Calculations on a top Co atom (originally bonded to 5 Cl) carrying 1 NMe2 (the surface has 1 Cl fewer) on CoCl$_{2}$(10$\bar{1}$4) slab (1.49 nm² cell) with r²SCAN+rVV10 yield an atomic charge of Co from Bader analysis of 1.19 e, a total net charge on the ligands (Bader) of -0.43 e, an outward displacement of the Co atom of 0.17 angstrom, a smallest bond length linking the cobalt atom to the surface of 2.36 angstrom and a no. of Co-surface bonds left of 4.

With DFT-r2SCAN, we obtain for a cobalt interstitial defect in bromellite (BeO) (remark: the guest may have taken a host atom's site) a Bader charge on Co for defect charge state q = +2 of 1.22 e.